First-principles data

reaction Ti(CH3)2Cp2(g) + 2 (CH3)3CNH2(g) → Ti(s) + 2 CpH(g) + 2 CH3C(CH3)NH(g) + 4 CH3(g) by r2SCAN+rVV10//rev-vdW-DF2 (remark: this method missed its lab check, putting depositions too far uphill) -> ΔEel for the reaction 11.35 eV, reaction free energy at 200 °C with each gas at 1 bar 6.52 eV, reaction free energy at 300 °C with each gas at 1 bar 5.66 eV, reaction free energy at 400 °C with each gas at 1 bar 4.81 eV
reaction Ni(CH2CHCH2)Cp(g) + 3 Al(CH3)3(g) → NiAl(s) + Al(CH3)2Cp(g) + Al(CH2CHCH2)(CH3)2(g) + 5 CH3(g) by rev-vdW-DF2 (remark: this method missed its lab check, putting depositions too far uphill) -> ΔEel for the reaction 6.80 eV, reaction free energy at 200 °C with each gas at 1 bar 4.53 eV, reaction free energy at 300 °C with each gas at 1 bar 4.13 eV, reaction free energy at 400 °C with each gas at 1 bar 3.74 eV
the reaction WBr5(g) + 5/3 (CH3)2NNH2(g) → W(s) + 5/3 CH3NCH2(g) + 5/6 N2(g) + 5 HBr(g) by optB88-vdW//rev-vdW-DF2 (remark: this method missed its lab check, putting depositions too far uphill) -> ΔEel for the reaction 2.04 eV, reaction free energy at 200 °C with each gas at 1 bar -1.97 eV, reaction free energy at 300 °C with each gas at 1 bar -2.65 eV, reaction free energy at 400 °C with each gas at 1 bar -3.33 eV
reaction Co(iPr-dad)2(g) + 2 SiCl4(g) + 2 H2(g) → CoSi2(s) + 6 C2H4(g) + 4 HCN(g) + 8 HCl(g), iPr-dad: 1,4-diisopropyl-1,4-diazabutadiene by RPBE//rev-vdW-DF2 (remark: this method missed its lab check, putting depositions too far uphill) -> ΔEel for the reaction 11.98 eV, reaction free energy at 200 °C with each gas at 1 bar 0.81 eV, reaction free energy at 300 °C with each gas at 1 bar -1.25 eV, reaction free energy at 400 °C with each gas at 1 bar -3.31 eV
reaction 5 TiI4(g) + 29/3 SiH3CH3(g) → Ti5Si3(s) + 20/3 SiI3CH3(g) + 13 H2(g) + 3 CH4(g) by optB88-vdW//rev-vdW-DF2 (remark: this method missed its lab check, putting depositions too far uphill) -> ΔEel for the reaction 1.71 eV, reaction free energy at 200 °C with each gas at 1 bar -1.81 eV, reaction free energy at 300 °C with each gas at 1 bar -2.47 eV, reaction free energy at 400 °C with each gas at 1 bar -3.18 eV
the reaction Pt(acac)2(g) + 8 O2(g) → Pt(s) + 10 CO2(g) + 7 H2(g), acac: acetylacetonate by r2SCAN+rVV10//rev-vdW-DF2 (remark: this method missed its lab check, putting depositions too far uphill) -> ΔEel for the reaction -30.24 eV, reaction free energy at 200 °C with each gas at 1 bar -35.95 eV, reaction free energy at 300 °C with each gas at 1 bar -36.89 eV, reaction free energy at 400 °C with each gas at 1 bar -37.85 eV
reaction Cu(hfac)2(g) + 16/3 NH3(g) → Cu(s) + 3 C2H2(g) + 4 CO(g) + 8/3 N2(g) + 12 HF(g), hfac: hexafluoroacetylacetonate by rev-vdW-DF2 (remark: this method missed its lab check, putting depositions too far uphill) -> ΔEel for the reaction 8.46 eV, reaction free energy at 200 °C with each gas at 1 bar -4.16 eV, reaction free energy at 300 °C with each gas at 1 bar -6.52 eV, reaction free energy at 400 °C with each gas at 1 bar -8.89 eV
reaction MoCp2Cl2(g) + 5/4 H2O(g) → Mo(s) + 7/4 CpH(g) + 5/4 CO(g) + 2 HCl(g) by RPBE//rev-vdW-DF2 (remark: this method missed its lab check, putting depositions too far uphill) -> ΔEel for the reaction 2.21 eV, reaction free energy at 200 °C with each gas at 1 bar -0.26 eV, reaction free energy at 300 °C with each gas at 1 bar -0.70 eV, reaction free energy at 400 °C with each gas at 1 bar -1.14 eV
reaction Co(Me-amd)2(g) → Co(s) + 7/2 C(s) + 2 N2(g) + 9/2 CH4(g), Me-amd: N,N'-dimethylacetamidinate by optB88-vdW//rev-vdW-DF2 (remark: this method missed its lab check, putting depositions too far uphill) -> ΔEel for the reaction -3.90 eV, reaction free energy at 200 °C with each gas at 1 bar -7.58 eV, reaction free energy at 300 °C with each gas at 1 bar -8.25 eV, reaction free energy at 400 °C with each gas at 1 bar -8.90 eV
reaction Ru(CH2CHCH2)2(cod)(g) + 3 HCHO(g) → Ru(s) + 7 C2H2(g) + 3 CO(g) + 7 H2(g), cod: 1,5-cyclooctadiene by rev-vdW-DF2 (remark: this method missed its lab check, putting depositions too far uphill) -> ΔEel for the reaction 18.17 eV, reaction free energy at 200 °C with each gas at 1 bar 6.74 eV, reaction free energy at 300 °C with each gas at 1 bar 4.77 eV, reaction free energy at 400 °C with each gas at 1 bar 2.79 eV
the reaction Ti(N(CH3)2)2Cl2(g) + 2 Si3H8(g) → TiSi2(s) + 2 CH3NCH2(g) + 2 SiH3Cl(g) + 2 H2(g) + 2 SiH4(g) by RPBE//rev-vdW-DF2 (remark: this method missed its lab check, putting depositions too far uphill) -> ΔEel for the reaction 2.26 eV, reaction free energy at 200 °C with each gas at 1 bar -0.87 eV, reaction free energy at 300 °C with each gas at 1 bar -1.42 eV, reaction free energy at 400 °C with each gas at 1 bar -1.97 eV
balanced reaction MoO2Cl2(g) + 5/2 SiH4(g) → MoSi2(s) + 1/2 SiCl4(g) + 3 H2(g) + 2 H2O(g) by r2SCAN+rVV10//rev-vdW-DF2 (remark: this method missed its lab check, putting depositions too far uphill) -> ΔEel for the reaction -3.18 eV, reaction free energy at 200 °C with each gas at 1 bar -3.82 eV, reaction free energy at 300 °C with each gas at 1 bar -4.00 eV, reaction free energy at 400 °C with each gas at 1 bar -4.18 eV
reaction Co(iPr-amd)2(g) + 2 Al(CH3)3(g) → Co(s) + 2 Al(iPr-amd)(CH3)2(g) + 1/2 CH3CH2CH3(g) + 1/2 CH4(g), iPr-amd: N,N'-diisopropylacetamidinate by optB88-vdW//rev-vdW-DF2 (remark: this method missed its lab check, putting depositions too far uphill) -> ΔEel for the reaction -5.15 eV, reaction free energy at 200 °C with each gas at 1 bar -4.78 eV, reaction free energy at 300 °C with each gas at 1 bar -4.72 eV, reaction free energy at 400 °C with each gas at 1 bar -4.66 eV
the reaction 1/2 [RhCl(CO)2]2(g) + 1/2 H2O(g) → Rh(s) + 1/2 CO2(g) + 3/2 CO(g) + HCl(g) by rev-vdW-DF2 (remark: this method missed its lab check, putting depositions too far uphill) -> ΔEel for the reaction 1.28 eV, reaction free energy at 200 °C with each gas at 1 bar -0.15 eV, reaction free energy at 300 °C with each gas at 1 bar -0.41 eV, reaction free energy at 400 °C with each gas at 1 bar -0.67 eV
reaction Ir(EtCp)(chd)(g) + 39/2 O3(g) → Ir(s) + C6H6(g) + 7 CO2(g) + 39/2 O2(g) + 11/2 H2O(g), chd: 1,3-cyclohexadiene by rev-vdW-DF2 (remark: this method missed its lab check, putting depositions too far uphill) -> ΔEel for the reaction -66.84 eV, reaction free energy at 200 °C with each gas at 1 bar -75.28 eV, reaction free energy at 300 °C with each gas at 1 bar -77.10 eV, reaction free energy at 400 °C with each gas at 1 bar -78.87 eV
the reaction Ni(iPr-dad)2(g) + 2 SiH2I2(g) → NiSi2(s) + 2 iPr-dad(g) + 2 H2(g) + 2 I2(g), iPr-dad: 1,4-diisopropyl-1,4-diazabutadiene by r2SCAN+rVV10//rev-vdW-DF2 (remark: this method missed its lab check, putting depositions too far uphill) -> ΔEel for the reaction 2.49 eV, reaction free energy at 200 °C with each gas at 1 bar 0.35 eV, reaction free energy at 300 °C with each gas at 1 bar -0.06 eV, reaction free energy at 400 °C with each gas at 1 bar -0.47 eV